## Zr4GaB (P4/mcc)
DFT-PBEsol results
density of states within about 0.4 eV of the Fermi level: 1.064 states/eV per atom